- Ti3MoSi4C8 (R3m), at 3 GPa: PBEsol electronic density of states near the Fermi level (within about 0.4 eV) 0.231 states/eV per atom
- Ta7Pt6 (R-3m): vdW-DF3-opt1 electronic density of states near the Fermi level (within about 0.4 eV) 0.731 states/eV per atom
- Bi2 Se7 Sr2 (Imma): PBEsol electronic density of states near the Fermi level (within about 0.4 eV) 0.280 states/eV per atom
- Cu2 Fe4 Ta1 Ti5 (I4/mmm): TM (remark: doubtful: the average over energy may be far from the value at the Fermi level itself, and can even change the other way) electronic density of states near the Fermi level (within about 0.4 eV) 0.820 states/eV per atom
- Co8 Mo1 Ti1 W2 (P3m1): PBEsol electronic density of states near the Fermi level (within about 0.4 eV) 1.497 states/eV per atom, spin polarization near the Fermi level -2.54 %, maximum atom-resolved spin moment 0.240 μ_B
- C9H7Sb3 (P-1): r2SCAN+D3(BJ) electronic density of states near the Fermi level (within about 0.4 eV) 0.068 states/eV per atom
- Cr1 Mn6 Ti5 (Immm), -3% uniaxial strain along [010]: r2SCAN electronic density of states near the Fermi level (within about 0.4 eV) 0.922 states/eV per atom, strain energy Es 12.79 meV per atom, uniaxial stress (tension positive) -10.56 GPa
- Ag1 Al1 Mo8 Nb4 Ti2 (C2/m), +1.6% uniaxial strain along [100]: vdW-DF electronic density of states near the Fermi level (within about 0.4 eV) 1.005 states/eV per atom
- Fe3 Ni7 Pd1 Pt1 (Pmmm), +5.4% shear strain between [010] and [001]: PBEsol electronic density of states near the Fermi level (within about 0.4 eV) 0.950 states/eV per atom, spin polarization near the Fermi level -60.45 %, maximum atom-resolved spin moment 2.936 μ_B, strain energy Es 14.47 meV per atom, shear stress 7.500 GPa
- MoSnS4 (Pmmn): r2SCAN electronic density of states near the Fermi level (within about 0.4 eV) 0.384 states/eV per atom
- Mn7Fe2O6 (C2/m): r2SCAN+rVV10 electronic density of states near the Fermi level (within about 0.4 eV) 0.332 states/eV per atom, spin polarization near the Fermi level -18.79 %, maximum atom-resolved spin moment 3.785 μ_B
- HfNbSe4 (P-3m1): r2SCAN electronic density of states near the Fermi level (within about 0.4 eV) 0.355 states/eV per atom
- MnCoPd2Ni8 (P-1): PBEsol electronic density of states near the Fermi level (within about 0.4 eV) 1.342 states/eV per atom, spin polarization near the Fermi level -48.57 %, maximum atom-resolved spin moment 3.272 μ_B
- Li1 Se2 (Pa-3): HSE06 electronic density of states near the Fermi level (within about 0.4 eV) 0.687 states/eV per atom
- Cr1 Os1 Ru4 Ta6 (Immm), at 3 GPa: PBEsol electronic density of states near the Fermi level (within about 0.4 eV) 0.865 states/eV per atom
- Se1 Te1 Zr1 (P-3m1): r2SCAN electronic density of states near the Fermi level (within about 0.4 eV) 0.236 states/eV per atom
- Hg1 Pb2 Sn3 Te6 (C2/m): vdW-DF-cx electronic density of states near the Fermi level (within about 0.4 eV) 0.281 states/eV per atom
- Y12AlSn3 (P4/mmm): r2SCAN-L electronic density of states near the Fermi level (within about 0.4 eV) 1.312 states/eV per atom
- MnRhGa (Pnma): r2SCAN (remark: not the ground state) electronic density of states near the Fermi level (within about 0.4 eV) 0.453 states/eV per atom, spin polarization near the Fermi level -4.52 %, maximum atom-resolved spin moment 3.672 μ_B
- Co2 Pd1 Sc4 Zn1 (R-3m), spins alternating (10-10) planes: PBEsol electronic density of states near the Fermi level (within about 0.4 eV) 0.672 states/eV per atom, maximum atom-resolved spin moment 0.000 μ_B, energy difference ΔE relative to the calculation started from ferromagnetic (FM) order -5.13 meV per Co atom
- As3 Fe2 Ti2 Zr2 (P1): HSE06 electronic density of states near the Fermi level (within about 0.4 eV) 0.352 states/eV per atom
- Si-V, started as Cmcm: OFR2 electronic density of states near the Fermi level (within about 0.4 eV) 0.390 states/eV per atom, relative energy vs. the P6/mmm polymorph 2.35 meV per atom
- Ge6 Ir4 Mn1 (I-42m), on the lattice of MnCo4Ge6: HSE06 electronic density of states near the Fermi level (within about 0.4 eV) 0.116 states/eV per atom, spin polarization near the Fermi level -8.99 %, maximum atom-resolved spin moment 4.454 μ_B
- As1 W1 (Cmcm), -3% biaxial strain in the (001) plane: HSE06 electronic density of states near the Fermi level (within about 0.4 eV) 0.458 states/eV per atom, strain energy Es 31.18 meV per atom, average in-plane stress (tensile positive) -9.387 GPa